the aqueous cleavage of the Si-O bond of Si(OH)F2-OSiH3 (a cluster model of SiO2) by H2F3⁻, 3 further explicit waters, etchant at 1 mol/L, associative path
functional: ωB97M-V/SMD//B3LYP-D4
remark: this method missed its lab check; in ωB97M-V/SMD it lies below a neighboring minimum, so is no barrier from that side
fourth transition-state free energy with respect to infinitely separated reactants (hydrogen transfer, 25 °C): -27.9 kJ mol⁻¹

the aqueous cleavage of the Si-O bond of Si(NHSiH3)(OSiH3)(OH)-OSiH3 (a cluster model of silicon oxynitride) by acid hydrolysis with H3O⁺, 3 further explicit waters, etchant at 1 mol/L, associative path
functional: ωB97M-V/SMD//B3LYP-D4
remark: this method missed its lab check
G(TS4) − G(separated reactants) for Si-O cleavage at 25 °C: 55.3 kJ mol⁻¹
relative Gibbs energy of the post-reaction complex (25 °C, separated reactants as zero): 44.7 kJ mol⁻¹

H₂SO₄-assisted hydrolysis of the Si–N bond in the silicon nitride cluster model Si(NHSiH₃)₃-NH₂ in aqueous solution, extra explicit H2O: 3, etchant: 1 mol/L, preassociated, mechanism: associative
functional: r2SCAN-D4/SMD//B3LYP-D4
remark: this method missed its lab check
G(TS4) − G(separated reactants) for Si-N cleavage at 25 °C: -13.5 kJ mol⁻¹
relative Gibbs energy of the post-reaction complex (25 °C, separated reactants as zero): -84.4 kJ mol⁻¹

aqueous-phase Si–N bond cleavage by H2O in the silicon nitride model cluster Si(NH₂)F₂-NHSiH₃, model with 3 extra explicit waters, reacting associatively in pure water
functional: DLPNO-CCSD(T)/CBS//B3LYP-D4 plus ωB97M-V/SMD solvation
remark: this method missed its lab check
G_rel (TS4, Si-O formation, 25 °C, zero at separated reactants): 17.2 kJ mol⁻¹
relative Gibbs energy of intermediate 4 (adduct, 25 °C, separated reactants taken as zero): 9.9 kJ mol⁻¹
relative Gibbs free energy of TS5 (2 H transfers, 25 °C, separated reactants = 0): 37.9 kJ mol⁻¹
relative Gibbs energy of intermediate 5 (adduct, 25 °C, separated reactants = 0): -37.9 kJ mol⁻¹
free-energy change at 25 °C on going from the separated reactants to the sixth transition state (cleavage of the Si-N bond): -16.6 kJ mol⁻¹
relative Gibbs energy of the post-reaction complex (25 °C, separated reactants as zero): -52.5 kJ mol⁻¹

Si nitride Si-N scission by HF (SiF₃-NH₂ cluster, aqueous phase), explicit solvation by 3 further H2O, 1 mol dm⁻³ etchant, by an associative mechanism
functional: r2SCAN-D4/SMD//B3LYP-D4
remark: this method missed its lab check
Gibbs energy of the fourth transition state relative to the separated reactants (Si-N breaks and 3 H transfers, 25 °C): -15.1 kJ/mol
relative Gibbs energy of the post-reaction complex (25 °C, separated reactants as zero): -98.4 kJ mol⁻¹

the aqueous cleavage of the Ge-O bond of Ge(OH)2F-OGe(OH)3 (a cluster model of GeO2) by acid hydrolysis with H3O⁺, 3 further explicit waters, etchant at 1 mol/L, associative path
functional: PBE0-D3(BJ)/SMD//B3LYP-D4
remark: this method missed its lab check; probably too high, as the hydronium must stay beside the bond
G(TS4) − G(separated reactants) for Ge-O cleavage at 25 °C: 45.9 kJ mol⁻¹
relative Gibbs energy of the post-reaction complex (25 °C, separated reactants as zero): 27.6 kJ mol⁻¹

combined attack of HF and H₃O⁺ on a Si(OH)₃-OSi(OH)₃ cluster representing SiO₂ with Si–O bond rupture in aqueous medium, extra explicit H2O: 3, etchant: 1 mol/L, preassociated, mechanism: associative
functional: LC-ωPBE-D3(BJ)/SMD//B3LYP-D4
remark: this method missed its lab check; in ωB97M-V/SMD it lies below a neighboring minimum, so is no barrier from that side
G(TS4) − G(separated reactants) for Si-O cleavage at 25 °C: 41.1 kJ mol⁻¹

aqueous Si–N cleavage in a silicon nitride cluster model (ring Si(NH₂)₂NH(SiH₂NH)₂, site Si(NH₂)₂-NH, etching species OH⁻), explicit solvation by 3 further H2O, 1 mol dm⁻³ etchant, by an associative mechanism
functional: r2SCAN-D4/SMD//B3LYP-D4
remark: this method missed its lab check
Gibbs energy of the fourth transition state relative to the separated reactants (Si-N breaks and 2 H transfers, 25 °C): 54.5 kJ/mol
relative Gibbs energy of the post-reaction complex (25 °C, separated reactants as zero): -35.6 kJ mol⁻¹

the aqueous cleavage of the Zr-O bond of Zr(OH)2F-OZr(OH)3 (a cluster model of ZrO2) by HF with H3O⁺, 3 further explicit waters, etchant at 1 mol/L, its parts already together, a path on which the metal first binds the new group
functional: LC-ωPBE-D3(BJ)/SMD//B3LYP-D4
remark: this method missed its lab check; includes the metal's uptake of water; the metal may hold too few waters; forms with a further bridge, which can be much lower, were left out
G(TS4) − G(separated reactants) for Zr-O cleavage at 25 °C: -118.5 kJ mol⁻¹
relative Gibbs energy of the post-reaction complex (25 °C, separated reactants as zero): -138.3 kJ mol⁻¹

H₃PO₄-assisted hydrolysis of the Si–N bond in SiH₂(NH₂)-NHSiH₃ (a cluster model of H-rich nitride or polysilazane) in aqueous solution, explicit solvation by 3 further H2O, 1 mol dm⁻³ etchant, by an associative mechanism
functional: LC-ωPBE-D3(BJ)/SMD//B3LYP-D4
remark: this method missed its lab check; in ωB97M-V/SMD it lies below a neighboring minimum, so is no barrier from that side
fourth transition-state free energy with respect to infinitely separated reactants (hydrogen transfer, 25 °C): -40.4 kJ mol⁻¹

aq. HO₂⁻ oxidation of Si(SiH₃)₂F-SiH₃ (Si-Si bond, Si cluster model), 3 more waters included explicitly, 1 mol dm⁻³ etchant, oxidation proceeds stepwise
functional: LC-ωPBE-D3(BJ)/SMD//B3LYP-D4
remark: this method missed its lab check
Gibbs energy of the fourth transition state relative to the separated reactants (Si-O forms, Si-Si breaks, O-O breaks and H transfer, 25 °C): 18.6 kJ/mol
relative Gibbs energy of the post-reaction complex (25 °C, separated reactants as zero): -528.7 kJ mol⁻¹

the aqueous cleavage of the Si-N bond of Si(NHSiH3)2(OH)-NHSiH3 (a cluster model of silicon nitride) by water (helped by NH3), 3 further explicit waters, etchant at 1 mol/L, associative path
functional: r2SCAN-D4/SMD//B3LYP-D4
remark: this method missed its lab check; in ωB97M-V/SMD it lies below a neighboring minimum, so is no barrier from that side
G(TS4) − G(separated reactants) for Si-N cleavage at 25 °C: 30.7 kJ mol⁻¹

aqueous cleavage of the Si-F bond of SiF3-F by HO2⁻ (keeping its O-O bond), explicit solvation by 3 further H2O, 1 mol dm⁻³ etchant, by an associative mechanism
functional: ωB97M-V/C-PCM//B3LYP-D4
remark: this method missed its lab check
Gibbs energy of the fourth transition state relative to the separated reactants (Si-F breaks and 3 H transfers, 25 °C): -37.9 kJ/mol
relative Gibbs energy of the post-reaction complex (25 °C, separated reactants as zero): -66.7 kJ mol⁻¹

aqueous cleavage of the Sn-O bond of Sn(CH3)(OH)2-OSn(OH)2CH3 (a cluster model of a tin-oxo resist) by oxalic acid, 3 additional explicit waters, etchant concentration 1 mol/L, via initial coordination of the entering group to the metal
functional: ωB97M-V/C-PCM//B3LYP-D4
remark: this method missed its lab check; includes the metal's uptake of water; the metal may hold too few waters; forms with a further bridge, which can be much lower, were left out
G(TS4) − G(separated reactants) for Sn-O cleavage at 25 °C: -36.6 kJ mol⁻¹
relative Gibbs energy of the post-reaction complex (25 °C, separated reactants as zero): -45.5 kJ mol⁻¹

breaking of the Ti-O bond in a cluster model of TiO₂, Ti(OH)₂F-OTi(OH)₃, by aqueous H₂O₂ along a pathway that preserves the latter's O-O bond, 3 additional explicit waters, etchant concentration 1 mol/L, via initial coordination of the entering group to the metal
functional: r2SCAN-D4/SMD//B3LYP-D4
remark: this method missed its lab check; includes the metal's uptake of water; the metal may hold too few waters; forms with a further bridge, which can be much lower, were left out
fourth transition-state free energy with respect to infinitely separated reactants (hydrogen transfer, 25 °C): -31.8 kJ mol⁻¹
Gibbs energy of the fourth intermediate relative to the separated reactants (with the bond whole and a new group other than water on the metal, 25 °C): -53.7 kJ/mol
ΔG of TS5 (Ti–O cleavage) vs. separated reactants at 25 °C: -26.9 kJ mol⁻¹
relative Gibbs energy of the post-reaction complex (25 °C, separated reactants as zero): -36.7 kJ mol⁻¹

the aqueous cleavage of the Si-O bond of SiF3-OSi(OH)3 (a cluster model of SiO2) by HF, 3 further explicit waters, etchant at 1 mol/L, associative path
functional: ωB97M-V/C-PCM//B3LYP-D4
remark: this method missed its lab check
G(TS4) − G(separated reactants) for Si-O cleavage at 25 °C: 25.8 kJ mol⁻¹
relative Gibbs energy of the post-reaction complex (25 °C, separated reactants as zero): 20.7 kJ mol⁻¹